Computed values

PET-OMAD-S (machine-learned potential) run on Cd4Ag4Bi3Sb (space group I4mm) finished: lowest zone-center optical phonon frequency (negative if imaginary) = 24.01 1/cm
PET-OMat-S (machine-learned potential) run on Cs3BiAs6Se12 (space group P-3) finished: lowest zone-center optical phonon frequency (negative if imaginary) = 22.72 1/cm